Formula; Space group; System; Functional; Fe solution enthalpy [eV]; ΔH_sol(Fe) at saturation [eV]; ΔV_rel(Fe) [Å3]
Ti₂WRh₉; R3m, #160; single iron impurity atom; r2SCAN meta-GGA; -0.22; 0.21; -1.6
Zr₂TaC₂; C2/c, #15; single iron impurity atom; r2SCAN meta-GGA; 2.26; 2.45; -4.0
V₈GaC₄; C2/m, #12; single iron impurity atom; r2SCAN meta-GGA; 0.38; 0.43; -1.4
C49 ZrSi₂; -; single iron impurity atom; r2SCAN meta-GGA; 0.96; 1.79; 0.4
hexagonal Co₃N; -; single iron impurity atom; r2SCAN meta-GGA; -0.20; 0.24; 0.7
Cr₃Si₄; I4/mmm, #139; single iron impurity atom; r2SCAN meta-GGA; 0.17; 0.40; 0.6